* V3GeS8 (Immm): MACE-MPA-0 (machine-learned potential) (remark: doubtful: the cell and its end members may not have kept one structure) energy of mixing from VS2 and GeS2 in the P42/mnm structure 9.887 meV/atom